1. O2PbSn (P4mm, No. 99): LDA Voigt–Reuss–Hill shear modulus 25.35 GPa, Hill-averaged Young's modulus 64.21 GPa
2. CrGaS2Br2 (Pmm2): rev-vdW-DF2 Voigt–Reuss–Hill shear modulus 22.00 GPa, Hill-averaged Young's modulus 52.75 GPa, maximum spin magnetic moment on a single atom 2.840 Bohr magnetons, Poisson's ratio (Hill) 0.199
3. Na3Te3Tl (Pm-3m, No. 221): r2SCAN Voigt–Reuss–Hill shear modulus 6.61 GPa, Hill-averaged Young's modulus 18.16 GPa, elastic constant C11 50.01 GPa, elastic constant C12 10.68 GPa, elastic constant C44 2.51 GPa
4. HfMoN2 (P-6m2, No. 187): PET-OMat-S (machine-learned potential) Voigt–Reuss–Hill shear modulus 181.7 GPa, Hill-averaged Young's modulus 453.0 GPa, elastic constant C11 521.9 GPa, elastic constant C12 158.1 GPa, elastic constant C13 176.4 GPa, elastic constant C33 628.0 GPa
5. LiNa2Te3Tl (P4/mmm, No. 123): MACE-MPA-0 (machine-learned potential) Voigt–Reuss–Hill shear modulus 8.23 GPa, Hill-averaged Young's modulus 22.14 GPa, frequency of the highest optical mode at Γ in the computed cell 178.0 1/cm
6. KLaO6Ti2 (Fm-3m, No. 225): PBE Voigt–Reuss–Hill shear modulus 104.4 GPa, Hill-averaged Young's modulus 261.5 GPa, elastic constant C11 319.4 GPa, elastic constant C12 104.8 GPa, elastic constant C44 102.5 GPa, Poisson's ratio (Hill) 0.253
7. C2SiTa (R3m, No. 160): PET-OMat-S (machine-learned potential) Voigt–Reuss–Hill shear modulus 88.46 GPa, Hill-averaged Young's modulus 230.2 GPa, elastic constant C11 353.5 GPa, elastic constant C12 111.8 GPa, elastic constant C13 101.2 GPa, elastic constant C33 400.9 GPa
8. Na8Mg3InPb4 (P-6m2): PET-OMAD-S (machine-learned potential) Voigt–Reuss–Hill shear modulus 13.17 GPa, Hill-averaged Young's modulus 32.53 GPa, frequency of the highest optical mode at Γ in the computed cell 206.0 1/cm, Poisson's ratio (Hill) 0.235, polycrystalline P-wave velocity 2.965 km s⁻¹, aggregate shear-wave velocity V_S 1.746 km s⁻¹
9. Cu3Pt (Pm-3m): EAM (force field) Voigt–Reuss–Hill shear modulus 51.71 GPa, Hill-averaged Young's modulus 140.3 GPa, ΔH_mix from the Fm-3m end members Cu and Pt -105.9 meV per atom, Poisson's ratio (Hill) 0.357, polycrystalline P-wave velocity 4.135 km s⁻¹, aggregate shear-wave velocity V_S 1.952 km s⁻¹
10. GeN8Si3Sn2 (Pm, No. 6): PET-OMAD-S (machine-learned potential) Voigt–Reuss–Hill shear modulus 65.81 GPa, Hill-averaged Young's modulus 169.8 GPa, frequency of the highest optical mode at Γ in the computed cell 977.3 1/cm, ΔE_mix vs. Pm Sn3Si3N8 and Pm Ge3Si3N8 18.91 meV per atom, Poisson's ratio (Hill) 0.290, Vickers hardness H_V from an empirical formula 9.937 GPa
11. Al2As10Ga5In3 (Pm, No. 6): PET-OMat-S (machine-learned potential) Voigt–Reuss–Hill shear modulus 32.63 GPa, Hill-averaged Young's modulus 82.09 GPa, frequency of the highest optical mode at Γ in the computed cell 349.9 1/cm, ΔE_mix vs. Cm In4AlAs5 and Cm Ga4AlAs5 11.01 meV per atom
12. Sn2Pb2SeS3 (I4/mmm): PET-OMAD-S (machine-learned potential) Voigt–Reuss–Hill shear modulus 24.71 GPa, Hill-averaged Young's modulus 64.24 GPa, frequency of the highest optical mode at Γ in the computed cell 203.9 1/cm
13. Sr2ZnTeO6 (Fm-3m): MACE-MPA-0 (machine-learned potential) Voigt–Reuss–Hill shear modulus 61.01 GPa, Hill-averaged Young's modulus 156.5 GPa, elastic constant C11 182.4 GPa, elastic constant C12 88.88 GPa, elastic constant C44 72.88 GPa, frequency of the highest optical mode at Γ in the computed cell 721.5 1/cm
14. GeSiO4 (Pmmm): rigid-ion Morse (force field) Voigt–Reuss–Hill shear modulus 153.5 GPa, Hill-averaged Young's modulus 391.9 GPa
15. As2Ga4PSb (Cm, No. 8): PET-OMAD-S (machine-learned potential) Voigt–Reuss–Hill shear modulus 35.92 GPa, Hill-averaged Young's modulus 90.44 GPa, Poisson's ratio (Hill) 0.259, Vickers hardness H_V from an empirical formula 5.425 GPa, polycrystalline P-wave velocity 4.616 km s⁻¹, aggregate shear-wave velocity V_S 2.634 km s⁻¹
16. Hf6N8NbV (P2/m, No. 10): MACE-MPA-0 (machine-learned potential) Voigt–Reuss–Hill shear modulus 118.7 GPa, Hill-averaged Young's modulus 309.4 GPa, frequency of the highest optical mode at Γ in the computed cell 486.3 1/cm, ΔE_mix vs. R-3m Hf3VN4 and R-3m Hf3NbN4 0.704 meV per atom, Poisson's ratio (Hill) 0.303, polycrystalline P-wave velocity 5.866 km s⁻¹
17. Si3Ge2Sn (P3m1): PBEsol Voigt–Reuss–Hill shear modulus 47.70 GPa, Hill-averaged Young's modulus 117.5 GPa, elastic constant C11 142.1 GPa, elastic constant C12 40.79 GPa, elastic constant C13 34.07 GPa
18. CuSn2Zr (P4/nmm, No. 129): PET-OMat-S (machine-learned potential) Voigt–Reuss–Hill shear modulus 42.19 GPa, Hill-averaged Young's modulus 109.7 GPa, elastic constant C11 150.9 GPa, elastic constant C12 68.51 GPa, elastic constant C13 66.68 GPa, elastic constant C33 122.8 GPa
19. AlIn2GaN4 (Pm): GFN1-xTB (tight binding) Voigt–Reuss–Hill shear modulus 35.51 GPa, Hill-averaged Young's modulus 93.46 GPa, Poisson's ratio (Hill) 0.316, Vickers hardness H_V from an empirical formula 5.362 GPa, polycrystalline P-wave velocity 4.980 km s⁻¹, aggregate shear-wave velocity V_S 2.583 km s⁻¹
20. BaO9SnSr2Ti2 (P3m1, No. 156): rigid-ion Morse (force field) Voigt–Reuss–Hill shear modulus 91.24 GPa, Hill-averaged Young's modulus 230.5 GPa, frequency of the highest optical mode at Γ in the computed cell 807.2 1/cm, Poisson's ratio (Hill) 0.263, polycrystalline P-wave velocity 6.978 km s⁻¹, aggregate shear-wave velocity V_S 3.957 km s⁻¹
21. L12 FeCu3 (Pm-3m): PBEsol (remark: not the ground state) Voigt–Reuss–Hill shear modulus 36.57 GPa, Hill-averaged Young's modulus 102.1 GPa, frequency of the highest optical mode at Γ in the computed cell 254.0 1/cm, maximum spin magnetic moment on a single atom 2.552 Bohr magnetons, directionally averaged bare plasma frequency 5.173 eV, orientationally averaged ρλ figure of merit 8.187 10⁻¹⁶ Ω m²
22. TaW (Pm-3m, No. 221): PET-MAD-S 1.6 (machine-learned potential) Voigt–Reuss–Hill shear modulus 57.65 GPa, Hill-averaged Young's modulus 156.8 GPa, ΔH_mix from the Im-3m end members Ta and W -81.31 meV per atom, Poisson's ratio (Hill) 0.360, polycrystalline P-wave velocity 3.828 km s⁻¹, aggregate shear-wave velocity V_S 1.791 km s⁻¹
23. ScIrSi3 (I4mm): MACE-MPA-0 (machine-learned potential) Voigt–Reuss–Hill shear modulus 39.23 GPa, Hill-averaged Young's modulus 107.4 GPa, elastic constant C11 161.0 GPa, elastic constant C12 101.2 GPa, elastic constant C13 117.6 GPa, elastic constant C33 278.9 GPa
24. Si3C (Imm2): Tersoff (force field) Voigt–Reuss–Hill shear modulus 89.70 GPa, Hill-averaged Young's modulus 223.0 GPa, ΔH_mix from the P63/mmc end members Si and C -108.1 meV per atom, Poisson's ratio (Hill) 0.243, Vickers hardness H_V from an empirical formula 13.54 GPa, polycrystalline P-wave velocity 9.798 km s⁻¹